r2SCAN predicts that LiFeAlH6 (P312, no. 149) has a formation energy of -0.2 eV per atom.
r²SCAN+U+rVV10 predicts that FeZrF7 (P4/mbm, no. 127) has a formation energy of -3.3 eV per atom.
GW (G0W0 from r²SCAN) gives B2O3 (Cc, no. 9) a calculated band gap of 10.2 eV. Experimentally, B2O3 (amorphous) has an optical gap of 7.2 eV.
r²SCAN+U predicts that Cu2ZnNiO5 (P2/m) has a formation energy of -1.0 eV per atom.
r2SCAN predicts that the (110) surface of half-Heusler ScNiSb (F-43m) (no spin) has an ionization energy of 3.9 eV.
r²SCAN+U predicts that La2Mo2O7 (I41/a, no. 88) has a largest atomic moment of 1.18 μB, a magnetisation of 0.31 T and a lead of parallel spins over the best other order of 17 meV per magnetic atom.
r2SCAN gives LaPd6Si3 (Pmma) a magnetic moment of 0.0 μB per atom.
r2SCAN gives RhB (P63/mmc) a density of 9.35 g/cm³, an energy above competing phases of -64 meV/atom, a cohesive energy of 6.25 eV/atom and a states at Fermi level of 0.13 per eV per atom.
r²SCAN+rVV10 predicts that In2SiS5 (C2/m, no. 12) has a volume of 24 Å³ per atom.
PBEsol gives Lu3Be2Si3 (Cmcm, no. 63) a shear modulus of 75.2 GPa and a Young's modulus of 180 GPa.
r2SCAN gives the Li4SrIn4Ge4(10-12) surface (P-3m1, no. 164) a surface energy of 0.5 J/m².
r2SCAN predicts that Sc2Co3Ni5 (R-3m, no. 166) has a density of 7.45 g/cm³, an energy above competing phases of 193 meV/atom, a cohesive energy of 4.66 eV/atom and a states at Fermi level of 0.61 per eV per atom.
r²SCAN+D4 gives TiIBr (P3m1) a bulk modulus of 16 GPa.
r2SCAN gives Mn11CoGe4 (Pmm2, no. 25) a largest atomic moment of 3.74 μB, a magnetisation of 0.94 T, a size of the spin polarisation at Fermi level of 27 % and a lead of parallel spins over the best other order of -78 meV per magnetic atom.
r2SCAN predicts that MgCuAs (P4/nmm, no. 129) has a density of 5.50 g/cm³, an energy above competing phases of 22 meV/atom and a cohesive energy of 3.25 eV/atom.
HSE06 predicts that LaMnPO (P4/nmm) has a magnetic moment of 0.0 μB per atom.
r²SCAN+DMFT at 600 K with a fixed double counting, paramagnetic gives Pd9Pb (P4/mmm, no. 123) (double counting: fixed, bands: r2scan, kelvin: 600) a paramagnet's gap by DMFT of 0.0 eV, a mass enhancement by DMFT of 1.20, a paramagnet's largest lasting local moment along one axis by DMFT of 0.10 μB and a largest instantaneous local moment along one axis by DMFT of 0.71 μB.
r2SCAN gives Ta5N3 (P63/mmc, no. 194) a magnetic moment of 0.0 μB per atom.
r²SCAN+rVV10 predicts that CaFe2S4 (P-3m1, no. 164) has a magnetic moment of 0.0 μB per atom.
r2SCAN predicts that Zr3Ti2Mn3 (P63/mcm, no. 193) has a density of 6.01 g/cm³, an energy above competing phases of 44 meV/atom, a cohesive energy of 4.57 eV/atom and a states at Fermi level of 1.06 per eV per atom.
PBEsol+DMFT at 600 K with a fixed double counting, paramagnetic predicts that Sc4MgFe2Ni (I4/mmm, no. 139) (double counting: fixed, bands: pbesol, kelvin: 600) has a paramagnet's gap by DMFT of 0.0 eV, a mass enhancement by DMFT of 1.74, an electronic heat capacity coefficient γ by DMFT, per formula unit of 46.6 mJ/(mol K²), a paramagnet's largest lasting local moment along one axis by DMFT of 1.05 μB and a largest instantaneous local moment along one axis by DMFT of 1.98 μB.
r2SCAN gives In4AsS3 (I4/mmm, no. 139) a shear modulus of 29 GPa and a Young's modulus of 77 GPa.
r2SCAN gives In4C4PH12ClF12 (F-43m, no. 216) a calculated band gap of 0.0 eV.
HSE06 gives K2Ag4Te3 (C2/m) a calculated band gap of 0.8 eV.